Computed values

According to SevenNet-l3i5 (machine-learned potential), Ba3Nb2SnO9 (Cmmm, no. 65) has a lowest zone-center optical phonon frequency (negative if imaginary) of 72.22 cm^-1.

According to PBE+D3(BJ), S (P3221, no. 154) (+3% uniaxial strain along [1-100], other dimensions held) has a lowest zone-center optical phonon frequency (negative if imaginary) of 124.9 cm^-1.